Computed values

Task: estimate the RPBE result for V diffusion in bulk hcp Ru (remark: the same calculation in r2SCAN missed its lab check).
Answer: energy barrier for migration of the pair formed by V on a Ru site and a Ru vacancy 2.00 eV

Task: estimate the LAK ΔSCF on r2SCAN geometries result for a Ga atom (neighbours O at 1.81, 1.91, 1.92, 2.02 and 2.02 Å; nearest metal Zn at 2.82 Å) in amorphous gallium-zinc oxide (1:1 Ga:Zn) (pristine, quenched model 3) (remark: not checked against measurements; a learned potential made the glass).
Answer: gallium 2p core-level binding energy minus its mean value in the film without defects -0.10 eV